DFT results

Calculations on a (100) slab of La2Ni2Ga in P4/mbm, No. 127 (slab thickness = 3.6 Å) with PET-OMat-S (machine-learned potential) yield a surface energy of 0.90 J/m².
With r2SCAN, we obtain for a (100) slab of CaIr2SiGe in P4/nmm, No. 129 (slab thickness = 8.3 Å) a surface energy of 1.39 J/m².
Calculations on a (010) slab of Au3Cu2In in Cmmm, No. 65 (slab thickness = 19.4 Å) with WC (remark: doubtful: it includes the strain energy of another functional's geometry) yield a surface energy of 1.12 J/m².
Calculations on a (11-20) slab of YGaGe in P3m1, No. 156 (slab thickness = 8.2 Å) with r2SCAN (remark: doubtful: the cells may differ in a second way, such as a distortion that only some of them made, so their differences needn't come from the stated change) yield a surface energy of 0.94 J/m².
With MACE-MPA-0 (machine-learned potential), we obtain for a (010) slab of Zr2CoS4 in Cm, No. 8 (slab thickness = 7.2 Å) a surface energy of 0.84 J/m².
With PBEsol, we obtain for a (110) slab of Li2MgIn in Fm-3m, No. 225 (slab thickness = 11.7 Å) a surface energy of 0.73 J/m².
With HSEsol, we obtain for a (0001) slab of Zn4Al3 in P6_3/m, No. 176 (slab thickness = 6.9 Å) (remark: doubtful: it includes the strain energy of another functional's geometry) a surface energy of 0.65 J/m².
With r2SCAN, we obtain for the (010) surface of V2Ti2O7 in P-1 (5.0 Å film) a surface energy of 0.87 J/m².